{"formula": "second transition state in the aqueous cleavage of the Si-Cl bond of SiH2(SiH3)-Cl (a cluster model of silicon after a halogen's etch) by acid hydrolysis with H3O⁺", "case": "3 further explicit waters, etchant at 1 mol/L, associative path; at this point: Si-Cl breaks and H transfer", "xc": "B3LYP-D4/C-PCM", "Si-Cl distance (bond to the leaving group) [Å]": 2.888, "magnitude of the imaginary frequency [cm-1]": 538}
{"formula": "TS of the ligand exchange VOCl3(g) + Si2H6(g) → VH(O)Cl2(g) + SiH3SiH2Cl(g)", "case": "singlet PES", "xc": "ωB97X-D3(BJ)", "Si-Cl distance (forming bond) [Å]": 2.37, "Si-Cl Mayer bond order (forming bond)": 0.58}
{"formula": "the gas-phase insertion SiH2Cl2 + SiCl2 → SiH2ClSiCl3", "xc": "ωB97X-D3(BJ)", "Si-Cl distance (broken bond, in the product) [Å]": 3.56, "Si-Cl Mayer bond order (broken bond, in the product)": 0.03, "Si-Si distance (new bond in the product) [Å]": 2.32, "Si-Si Mayer bond order (new bond in the product)": 0.91, "Si-Cl distance (new bond in the product) [Å]": 2.04, "Si-Cl Mayer bond order (new bond in the product)": 1.21}
{"formula": "saddle point on the gas-phase reaction path from SiCl3(CH2CH2CH3) + Si(NH2)4 to Si(NH2)3(NHSiCl2(CH2CH2CH3)) + HCl", "case": "singlet path, step 1 of 2; second reactant: a molecular model of an amino group; surface modeled: silicon nitride", "xc": "ωB97X-D3(BJ)", "Si-Cl distance (bond that the reaction breaks) [Å]": 2.95, "Si-Cl Mayer bond order (bond that the reaction breaks)": 0.26, "H-N distance (bond that the reaction breaks) [Å]": 1.06, "H-N Mayer bond order (bond that the reaction breaks)": 0.77, "Si-N distance (bond that the reaction forms) [Å]": 1.82, "Si-N Mayer bond order (bond that the reaction forms)": 0.94}
{"formula": "gaseous SiCl(NH2)3", "xc": "PBE0-D3(BJ)", "Si-Cl distance (centre to ligand) [Å]": 2.075, "Si-N distance (centre to ligand) [Å]": 1.697, "intrinsic atomic orbital charge on the central Si [e]": 1.47, "Bader charge on the central Si [e]": 3.13}
{"formula": "gaseous SiCl(SH)", "case": "name: chloro(sulfanyl)silicon", "xc": "ωB97X-D3(BJ)", "Si-Cl distance [Å]": 2.080, "Si-S distance [Å]": 2.121, "Cl-Si-S angle [degrees]": 97}
{"formula": "precursor complex in the gas-phase ligand metathesis of MoOCl3 with SiH2I2 giving MoOCl2I and SiH2ClI", "case": "2S+1 = 2", "xc": "ωB97X-D3(BJ)", "Si-Cl distance (bond that the reaction forms) [Å]": 3.19, "Si-Cl Mayer bond order (bond that the reaction forms)": 0.09}
{"formula": "gas-phase ligand-exchange reaction SiH3N(CH3)2 + SiCl4 → SiH2ClN(CH3)2 + SiHCl3", "xc": "ωB97X-D3(BJ)", "Si-Cl distance (new bond in the first product) [Å]": 2.07, "Si-Cl Mayer bond order (new bond in the first product)": 1.11, "Hirshfeld charge on the Si in the first product [e]": 0.36, "Si-H distance (new bond in the second product) [Å]": 1.47, "Si-H Mayer bond order (new bond in the second product)": 0.94, "Hirshfeld charge on the Si in the second product [e]": 0.35}
{"formula": "transition state for the gas-phase protolysis reaction SiHCl3 + CH3CH(CH3)OH → SiHCl2OCH(CH3)2 + HCl", "case": "singlet PES", "xc": "ωB97X-D3(BJ)", "Si-Cl distance (breaking bond) [Å]": 2.60, "Si-Cl Mayer bond order (breaking bond)": 0.50, "H-O distance (breaking bond) [Å]": 1.07, "H-O Mayer bond order (breaking bond)": 0.63, "Si-O distance (forming bond) [Å]": 1.75, "Si-O Mayer bond order (forming bond)": 0.85}
{"formula": "gas-phase TS connecting the reactants MoOCl4 and cyclo[CH2SiH2CH2SiH2] with the product MoO(CH2SiH2CH2SiH2Cl)Cl3", "case": "singlet path; second reactant: a molecular model of a carbosilane ring of two Si; surface modeled: a low-k organosilicate", "xc": "ωB97X-V", "Si-Cl distance (forming bond) [Å]": 2.56, "Si-Cl Mayer bond order (forming bond)": 0.42}
{"formula": "intermediate in the gas-phase oxidative addition of SiH2Cl2 to CuCl to give Cu(SiH2Cl)Cl2", "case": "off-path singlet with both the original and the newly formed bonds", "xc": "ωB97X-D3(BJ)", "Si-Cl distance (bond that the reaction breaks) [Å]": 2.11, "Si-Cl Mayer bond order (bond that the reaction breaks)": 0.92, "Cu-Si distance (bond that the reaction forms) [Å]": 2.87, "Cu-Si Mayer bond order (bond that the reaction forms)": 0.11, "Cu-Cl distance (bond that the reaction forms) [Å]": 2.21, "Cu-Cl Mayer bond order (bond that the reaction forms)": 0.50}
{"formula": "the transition state of the gas-phase reaction WCl5 + SiF(OSiH3)3 → WCl4F + SiCl(OSiH3)3", "case": "doublet path; second reactant: a molecular model of a fluoride; surface modeled: silica", "xc": "ωB97X-D3(BJ)", "Si-Cl distance (forming bond) [Å]": 2.42, "Si-Cl Mayer bond order (forming bond)": 0.53}